r²SCAN gives SnPdBaSi2 (I4mm, tetragonal) a density of states within about 0.4 eV of the Fermi level of 0.331 states/eV per atom.
HSE12 predicts that Sr3Al2Ge4 (C2/m) has a calculated band gap of 0.00 eV.
PET-OMat-S (machine-learned potential) predicts that Mn3B2 (P4/mbm, tetragonal) has a volume of 8.9 Å³/atom.
GGA-PBEsol gives Ru4Zr3Sc (R-3m, rhombohedral) an energy of formation of -0.65 eV/atom.
HSE06 gives the CuY2O4 (110) surface (Cmce, orthorhombic) (slab thickness = 7.4 Å) (remark: doubtful: it includes the strain energy of another functional's geometry) a surface energy of 1.57 J/m2.
GGA-PBEsol predicts that HgCdSSe (Pmn21, orthorhombic) (remark: without LO-TO splitting) has a top optical phonon of 278 cm-1.
HSE06 gives La2Pd2SiAs (P-6m2) (remark: doubtful: it includes the strain energy of another functional's geometry) an energy of formation of -1.27 eV/atom.
LDA predicts that Co at the Hg position (Co_Hg) in mercury oxide (P3221, trigonal) (1-in-12 replacement) (remark: doubtful: it includes the strain energy of another functional's geometry) has a substitution energy of 0.24 eV.
GGA-PBEsol gives Ag2CaS2 (P-3m1, trigonal) a mean electron mass of 0.15 m_e.
r²SCAN gives Rb2K4SbBi (P-6m2, hexagonal) a lattice constant a of 6.322 Å and a lattice constant c of 10.79 Å.
GGA-PBEsol predicts that Al2Tl4Mg3 (C2/m, monoclinic) has an energy of formation of 0.08 eV/atom.
GGA-PBEsol predicts that Au substituting for Zn in TiZnIn2 (P4/mmm) (1 in 8) has a density of states within about 0.4 eV of the Fermi level of 0.400 states/eV per atom.
HSE06 gives In2Pt8Ni5Fe (Fmmm, orthorhombic) a density of states within about 0.4 eV of the Fermi level of 0.309 states/eV per atom, a spin polarisation near the Fermi level of -28.83 % and a largest spin moment on one atom of 3.744 μB.
GGA-PBEsol predicts that the corundum-type vanadium trioxide (10-11) surface (slab thickness = 6.0 Å) has a net moment of 0.80 μB/atom.
MS1 gives a neutral native Y interstitial (Y_i) in CuNi4Y2As3 (P-4m2, tetragonal) (relative to the pure elements, supercell of 30 atoms) (remark: doubtful: it includes the strain energy of another functional's geometry) a defect formation energy of 3.39 eV.
HSE06 predicts that neutral Mg on the Sb site (Mg_Sb) in CuMgSb (Cmc21, orthorhombic) (24-atom host supercell) has a density of states within about 0.4 eV of the Fermi level of 0.148 states/eV per atom.
r²SCAN predicts that a (10-10)-oriented film of CdCaCs2I6 (approx. thickness 7 Å, Cl instead of the outermost I) has an ionization energy of 5.57 eV.
r²SCAN gives the Al3Ga2PtSc3 (10-10) surface (P-62m, hexagonal) (slab thickness = 11.5 Å) a density of states within about 0.2 eV of the Fermi level of 0.584 states/eV per atom.
vdW-DF3-opt2 gives the Sn4Au2Pd (010) surface (C2/m, monoclinic) (slab thickness = 8.3 Å) a density of states within about 0.2 eV of the Fermi level of 0.534 states/eV per atom.
HSE12 gives the (11-20) surface of KBiTe2 (R-3m) (4.5 Å film) a calculated smallest direct gap of 2.631 eV.
PET-MAD-S 1.6+D3(BJ) (machine-learned potential) predicts that Sb3AsSe8 (Cm) has a volume of 27.1 Å³/atom.
PBEsol+D3 gives the LuCa2SbO6 (11-20) surface (R-3, rhombohedral) (slab thickness = 5.7 Å) an ionization energy of 5.17 eV.
vdW-DF2 predicts that Sn substituting for Al in LuAlB2O6 (R-3) (1 in 4) has a net spin moment of the cell of 0.994 μB and a largest spin moment on one atom of 0.394 μB.
rev-vdW-DF2 predicts that Cl at the O position (Cl_O) in iron(III) vanadate (I-4m2, tetragonal) (1-in-16 replacement) (remark: doubtful) has a net spin moment of the cell of 0.497 μB and a largest spin moment on one atom of 3.660 μB.
rMS-RPBEl predicts that the GaMoTa2 (110) surface (P4/mmm, tetragonal) (slab thickness = 4.7 Å) has a density of states within about 0.2 eV of the Fermi level of 0.822 states/eV per atom.
r²SCAN+SOC gives Y at the Hf position (Y_Hf) in V2Hf2C3 (C2/m, monoclinic) (1-in-10 replacement) a density of states within about 0.4 eV of the Fermi level of 0.380 states/eV per atom.
r²SCAN predicts that Cd at the Mg position (Cd_Mg) in PdLaMg2 (Cmcm, orthorhombic) (1-in-12 replacement) has a substitution energy of -0.25 eV.
GGA-PBEsol predicts that a neutral vacancy on the K sublattice (V_K) (6-fold site) in CrK3H6 (Fm-3m, cubic) (40-atom host supercell) has a net spin moment of the cell of 11 μB and a largest spin moment on one atom of 2.094 μB.
M06-SX gives a neutral vacancy on the Al sublattice (V_Al) (site 1 of 3) in Al3InN3P (Pm, monoclinic) (32-atom host supercell) a calculated widest gap near the Fermi level of 0.498 eV, a calculated gap between filled and empty levels of 0.378 eV, a net spin moment of the cell of 1.001 μB and a largest spin moment on one atom of 0.574 μB.
r²SCAN predicts that a neutral interstitial Li atom (Li_i) in Ag3As2O8 (P-1, triclinic) (relative to the pure elements, supercell of 26 atoms) has a defect formation energy of -3.89 eV.
LDA gives the (100) surface of Cd5Se3Te2 (I-4m2) (6.6 Å film) an ionization energy of 5.50 eV.
HISS predicts that the (110) surface of La2AsSe (P4/mmm) (6.1 Å film) has a density of states within about 0.2 eV of the Fermi level of 0.389 states/eV per atom.